r2SCAN+rVV10 run on Te2S (P2_1) finished: E_form = 0.0 eV atom⁻¹
r2SCAN+rVV10 run on BiMo2O7 (Pnma) finished: E_form = -2.0 eV atom⁻¹
r2SCAN meta-GGA run on La7Be3B39 (R3) finished: E_form = -0.6 eV atom⁻¹
r2SCAN meta-GGA run on hexagonal Sc3In (P6_3/mmc) finished: E_form = -0.4 eV atom⁻¹
r2SCAN meta-GGA run on Y3ZrP4 (R-3m) finished: E_form = -1.8 eV atom⁻¹
r2SCAN meta-GGA run on AgTiNbO5 (P2_1/c) finished: E_form = -2.5 eV atom⁻¹
r2SCAN+U run on zircon-type neodymium chromate(V) finished: E_form = -2.7 eV atom⁻¹
r2SCAN+U run on TiRuO4 (Cc) finished: E_form = -2.3 eV atom⁻¹
r2SCAN+U run on strontium zinc oxide (Pnma) finished: E_form = -2.4 eV atom⁻¹
r2SCAN meta-GGA run on Zn2GeN2 (P3m1) finished: E_form = 0.1 eV atom⁻¹
r2SCAN+rVV10 run on La2(Te2O4)(SO4)2 (P2_1/c) finished: E_form = -2.2 eV atom⁻¹
r2SCAN+rVV10 run on ArSe2 (P2) finished: E_form = 0.0 eV atom⁻¹
r2SCAN+rVV10 run on SnC (P21/m) finished: E_form = 0.1 eV atom⁻¹
r2SCAN+U run on CaFeO2 (C2/m) finished: E_form = -2.3 eV atom⁻¹
r2SCAN+rVV10 run on Y2TiSnO6 (P2_1/m) finished: E_form = -3.3 eV atom⁻¹
HSE06+D3 run on Fe2ScSbS5 (C2/m) finished: E_form = -1.1 eV atom⁻¹
r2SCAN meta-GGA run on delafossite copper gallium oxide (R-3m) finished: E_form = -1.5 eV atom⁻¹
r2SCAN+U run on Cr4Nb5O18 (P42nm) finished: E_form = -2.8 eV atom⁻¹
r2SCAN+U run on alluaudite-type Na2MnFe2(PO4)3 finished: E_form = -2.4 eV atom⁻¹
r2SCAN+rVV10 run on ZrSnS4 (C2/m) finished: E_form = -1.0 eV atom⁻¹
r2SCAN+rVV10 run on ordered AlAs0.8P0.2 (I-4m2) finished: E_form = -0.4 eV atom⁻¹
r2SCAN+rVV10 run on BiScTe3 (P2/c) finished: E_form = -0.8 eV atom⁻¹
r2SCAN+rVV10 run on W2Te3 (R-3) finished: E_form = 0.0 eV atom⁻¹
r2SCAN meta-GGA run on Al2SbAs (I-42d) finished: E_form = -0.4 eV atom⁻¹
r2SCAN meta-GGA run on MnFeGe (P-3m1) finished: E_form = -0.1 eV atom⁻¹
r2SCAN meta-GGA run on Ni2CuSi2 (Pmc2_1) finished: E_form = -0.4 eV atom⁻¹
r2SCAN meta-GGA run on LaSc2N3 (P-3m1) finished: E_form = -1.8 eV atom⁻¹
r2SCAN meta-GGA run on Ge3MoN3 (P-3m1) finished: E_form = -0.2 eV atom⁻¹
r2SCAN+rVV10 run on IrMo3Te5 (P-1), spin-unpolarized finished: E_form = -0.3 eV atom⁻¹
r2SCAN+rVV10 run on BeB10CAs2 (Cm) finished: E_form = -0.1 eV atom⁻¹
r2SCAN meta-GGA run on NbO2F (Pc) finished: E_form = -3.1 eV atom⁻¹
r2SCAN meta-GGA run on Nb2Mn3Ga (P6_3/mmc) finished: E_form = -0.2 eV atom⁻¹